Computed values

NbMoGe (#62) / DFT-r2SCAN / reflectance at a wavelength of 450 nm 51 % / reflectance at a wavelength of 550 nm 54 % / reflectance at a wavelength of 633 nm 54 % / reflectance at a wavelength of 650 nm 54 %
CaZrBi (#139) / r²SCAN+rVV10 / reflectance at a wavelength of 450 nm 37 % / reflectance at a wavelength of 550 nm 34 % / reflectance at a wavelength of 633 nm 34 % / reflectance at a wavelength of 650 nm 36 %
BiNiSe (#156) / r²SCAN+rVV10 / reflectance at a wavelength of 450 nm 59 % / reflectance at a wavelength of 550 nm 62 % / reflectance at a wavelength of 633 nm 55 % / reflectance at a wavelength of 650 nm 54 %
Co2Ni9Ga (#123) / DFT-r2SCAN / reflectance at a wavelength of 450 nm 65 % / reflectance at a wavelength of 550 nm 67 % / reflectance at a wavelength of 633 nm 68 % / reflectance at a wavelength of 650 nm 68 %
CaLa2Mg9 (#166) / DFT-r2SCAN / reflectance at a wavelength of 450 nm 66 % / reflectance at a wavelength of 550 nm 67 % / reflectance at a wavelength of 633 nm 72 % / reflectance at a wavelength of 650 nm 72 %
YNiGaAl3 (#63) / DFT-r2SCAN / reflectance at a wavelength of 450 nm 57 % / reflectance at a wavelength of 550 nm 56 % / reflectance at a wavelength of 633 nm 56 % / reflectance at a wavelength of 650 nm 56 %
NiRh3Ge4 (Pm) / DFT-r2SCAN / reflectance at a wavelength of 450 nm 48 % / reflectance at a wavelength of 550 nm 51 % / reflectance at a wavelength of 633 nm 51 % / reflectance at a wavelength of 650 nm 51 %
Ti6C5O (#12) / DFT-r2SCAN / reflectance at a wavelength of 450 nm 44 % / reflectance at a wavelength of 550 nm 40 % / reflectance at a wavelength of 633 nm 37 % / reflectance at a wavelength of 650 nm 37 %
SrZrRh2 (#123) / DFT-r2SCAN / reflectance at a wavelength of 450 nm 41 % / reflectance at a wavelength of 550 nm 44 % / reflectance at a wavelength of 633 nm 50 % / reflectance at a wavelength of 650 nm 51 %
ScMgRhIn3 (#51) / DFT-r2SCAN / reflectance at a wavelength of 450 nm 57 % / reflectance at a wavelength of 550 nm 59 % / reflectance at a wavelength of 633 nm 61 % / reflectance at a wavelength of 650 nm 61 %
Ni3VS4 (P-43m) / DFT-r2SCAN / reflectance at a wavelength of 450 nm 34 % / reflectance at a wavelength of 550 nm 38 % / reflectance at a wavelength of 633 nm 34 % / reflectance at a wavelength of 650 nm 33 %
Ba2Zn4AlSi3 (#115) / DFT-r2SCAN / reflectance at a wavelength of 450 nm 57 % / reflectance at a wavelength of 550 nm 49 % / reflectance at a wavelength of 633 nm 48 % / reflectance at a wavelength of 650 nm 47 %